Simulation summary

PBE+D3(BJ) gives a neutral Bi-on-Sb antisite (Bi_{Sb}) in BiSbN2F2 (C2/c) (pure-element reservoirs, 24-atom supercell) a defect formation energy of 1.68 eV.
rev-vdW-DF2 gives a neutral C-on-Pb antisite (C_{Pb}) (next to 2 C) in Pb4C3Ge (P-4m2) (pure-element reservoirs, 32-atom supercell) (remark: doubtful: it includes the strain energy of another functional's geometry) a defect formation energy of -2.07 eV.
LDA gives a neutral Al vacancy defect (v_{Al}) (site 2 of 3) in GaAl3B2N6 (Cm) (pure-element reservoirs, 36-atom supercell) (remark: doubtful: it includes the strain energy of another functional's geometry) a defect formation energy of 8.38 eV.
WC gives a neutral Cs vacancy in Cs2O (R-3m) (36-atom cell, O-rich) (remark: doubtful: it includes the strain energy of another functional's geometry) a defect formation energy of 0.51 eV.
SevenNet-0 (machine-learned potential) gives a neutral Fe-on-Al antisite (Fe_{Al}) in Fe2AlB2 (Cmmm) (pure-element reservoirs, 25-atom supercell) a defect formation energy of 0.33 eV.
SevenNet-0 (machine-learned potential) gives a neutral Mn-on-Cr antisite in spinel MnCr2S4 (Fd-3m) (28-atom cell, from the pure elements) (remark: not the ground state) a defect formation energy of 0.54 eV.
LDA gives a neutral In vacancy defect (v_{In}) in InBP2 (R3m) (pure-element reservoirs, 28-atom supercell) a defect formation energy of -0.26 eV.
revTPSS gives a neutral Sn-on-Ge antisite (Sn_{Ge}) (site 2 of 4) in ordered Sn0.2Ge0.8Te (Cm) (pure-element reservoirs, 30-atom supercell) (remark: doubtful) a defect formation energy of -0.33 eV.
PBE gives a neutral O vacancy defect (v_{O}) (site 4 of 8) in SiO2 (P1) (24-atom supercell, O-rich conditions) (remark: doubtful: it includes the strain energy of another functional's geometry) a defect formation energy of 5.37 eV.
MACE-MPA-0 (machine-learned potential) gives a neutral Co vacancy defect (v_{Co}) in Fe2CoNiB2 (Fmm2) (pure-element reservoirs, 36-atom supercell) a defect formation energy of 1.62 eV.
SevenNet-l3i5 (machine-learned potential) predicts that a neutral Ge-on-Sn antisite (Ge_{Sn}) (site 2 of 2) in ordered Sn0.25Si0.25Ge0.5 (R3m) (pure-element reservoirs, 32-atom supercell) has a defect formation energy of -0.13 eV.
MACE-MPA-0 (machine-learned potential) gives a neutral Zn vacancy defect (v_{Zn}) in K4ZnP2 (R-3m) (pure-element reservoirs, 28-atom supercell) a defect formation energy of 1.53 eV.
LDA gives a neutral P-on-Ga antisite (P_{Ga}) in wurtzite GaP (P63mc) (-1.5% biaxial (0001) strain, 36-atom supercell, P-rich conditions) (remark: doubtful: it includes the strain energy of another functional's geometry) a defect formation energy of 1.75 eV.
PBE+D4 predicts that a neutral P-on-N antisite (site 2 of 3) in Ga2Al2N3P (P3m1) (32-atom cell, from the pure elements) (remark: doubtful: it includes the strain energy of another functional's geometry) has a defect formation energy of 2.59 eV.
optB86b-vdW gives a neutral N self-interstitial (N_{i}) in HfZr3CN3 (Amm2) (pure-element reservoirs, 32-atom supercell) (remark: doubtful: it includes the strain energy of another functional's geometry) a defect formation energy of 2.72 eV.
PBEsol predicts that a neutral O vacancy (site 3 of 4) in CdZn3O4 (P3m1) (32-atom cell, from the pure elements) has a defect formation energy of 3.96 eV.
SevenNet-l3i5 (machine-learned potential) predicts that a neutral Co-on-Si antisite (next to 4 Ni) in CoNiSi4 (R-3m) (48-atom cell, from the pure elements) has a defect formation energy of -0.15 eV.
SevenNet-l3i5+D3(BJ) (machine-learned potential) gives a neutral H interstitial defect (H_{i}) in K2TaNbO6 (P4/mmm) (pure-element reservoirs, 30-atom supercell) a defect formation energy of 0.61 eV.
SCAN predicts that a neutral Ga vacancy (site 2 of 3) in In4Ga3As4Sb3 (P1) (28-atom cell, from the pure elements) (remark: doubtful: it includes the strain energy of another functional's geometry) has a defect formation energy of 2.67 eV.
PBEsol predicts that a neutral Ge vacancy (next to 4 Sn) in SnGeSi (P3m1) (24-atom cell, from the pure elements) has a defect formation energy of 1.32 eV.
PET-MAD-S 1.6 (machine-learned potential) predicts that a neutral Si-on-Ge antisite (Si_{Ge}) (site 4 of 5) in ordered Sn0.1Si0.4Ge0.5 (Cm) (pure-element reservoirs, 30-atom supercell) has a defect formation energy of 0.04 eV.
WC predicts that a neutral O vacancy (site 5 of 6) in SnSiGeO6 (P1) (27-atom cell, from the pure elements) (remark: doubtful: it includes the strain energy of another functional's geometry) has a defect formation energy of 2.33 eV.
MACE-MPA-0 (machine-learned potential) predicts that a neutral Cu-on-Pt antisite (Cu_{Pt}) in CoPtCu6 (P4/mmm) (pure-element reservoirs, 32-atom supercell) has a defect formation energy of 0.52 eV.
PBE predicts that a neutral Hf-on-Zr antisite (Hf_{Zr}) in Hf2ZrSe6 (P-3m1) (pure-element reservoirs, 36-atom supercell) (remark: doubtful: it includes the strain energy of another functional's geometry) has a defect formation energy of -0.07 eV.